HfZrO4 (#7), tungsten substitutional on hafnium next to a carbon substitutional on oxygen, polar orthorhombic phase, Hf and Zr in alternate (001) planes, charge -1, spin 1/2, on the O site with 1 Hf and 2 Zr at a mean 2.11 Å, about C1 symmetry, nucleus: Zr with 6 O at 2.10 to 2.28 Å and 1 C at 2.15 Å, 3.53 Å from the atom with the most spin / DD-PBE0 on HSE06 geometries (remark: hardly checked against measurements for such a metal; the isotropic part is numerically unsure by about 3 MHz; the isotropic part lacks core polarization) / isotropic hyperfine parameter a for zirconium-91: 7.57 MHz